First-principles data

| compound | space group | system | method | remark | E_surf [J/m^2] | experiment |
|---|---|---|---|---|---|---|
| (100) YNbO₄ surface | P2₁ | 10.2 Å thin film | PBEsol | - | 1.0 | - |
| (110) CoNi₂Cu₃ surface | Pmmm | 4.1 Å thin film | EAM (force field) | - | 1.6 | - |
| (001) Ni₂GeSi surface | P2₁/m | 5.8 Å thin film | PET-OMat-S (machine-learned potential) | - | 1.2 | - |
| V3Ga | Cmmm | (010) surface, 8.3 Å film | PBE | - | 1.7 | - |
| (11-20) La₂ScFeO₆ surface | P-6m2 | 7.6 Å thin film | PBE | not the ground state | 0.5 | - |
| (001) monoclinic HfO₂ surface | - | 7.9 Å thin film | PBE | - | 1.2 | - |
| (010) NbW₃ surface | Cmmm | 4.5 Å thin film | PBE | doubtful: it includes the strain energy of another functional's geometry | 3.0 | - |
| (0001) alpha-quartz SiO₂ surface | P3₁21 | 5.5 Å thin film | PBEsol | - | 2.4 | SiO2 (quartz, P3121): mean surface energy = 0.78 J/m² (powder) |
| (10-10) Mo₂N surface | P6₃/mmc | 7.5 Å thin film | PBE | - | 2.6 | - |
| (010) ZrTiSi₂ surface | Pmc2₁ | 15.5 Å thin film | PBE | - | 2.3 | - |
| (11-20) alpha-Zr surface | P6₃/mmc | 9.7 Å thin film | PW91 | doubtful: it includes the strain energy of another functional's geometry | 1.6 | Zr (α (hcp), P63/mmc): mean surface energy = 1.9 J/m² |
| (100) LaSn₂ surface | Cmmm | 6.8 Å thin film | SevenNet-0 (machine-learned potential) | - | 0.7 | - |
| (110) CsCl-type FeRh surface | - | 4.3 Å thin film | PBE | - | 1.9 | - |
| (11-20) Cd₃SeTe₂ surface | P3m1 | 4.5 Å thin film | PBE | doubtful: it includes the strain energy of another functional's geometry | 0.1 | - |
| (100) Mg₂Hg surface | Pnma | 12.2 Å thin film | PBEsol | - | 0.7 | - |
| (100) WMoSi₄ surface | C2/m | 7.8 Å thin film | revPBE | doubtful: it includes the strain energy of another functional's geometry | 2.4 | - |
| (10-11) T2-MgAl₂C₂ surface | - | 10.5 Å thin film | PBEsol+D3 | doubtful: it includes the strain energy of another functional's geometry | 1.9 | - |
| (110) alpha-CuInSe₂ surface | - | 10.2 Å thin film | revPBE+D3 | doubtful: it includes the strain energy of another functional's geometry | 0.7 | - |
| (001) CdSe surface | Fm-3m | 14.3 Å thin film | LDA | doubtful: it includes the strain energy of another functional's geometry | 0.4 | - |
| In3GaTe4 | I-42m | (100) surface, 12.4 Å film | PET-MAD-S 1.6 (machine-learned potential) | - | 0.2 | - |
| (100) D023-ZrGa₃ surface | - | 10.0 Å thin film | WC | doubtful: it includes the strain energy of another functional's geometry | 1.5 | - |
| (100) FeNiB₂ surface | Pmn2₁ | 6.1 Å thin film | LDA | doubtful: it includes the strain energy of another functional's geometry | 3.7 | - |
| (111) L12 Fe₃Ge surface | - | 8.4 Å thin film | MACE-MPA-0 (machine-learned potential) | - | 1.6 | - |
| (10-10) PbSn₂SSe₂ surface | P-3m1 | 10.9 Å thin film | PBEsol | - | 0.4 | - |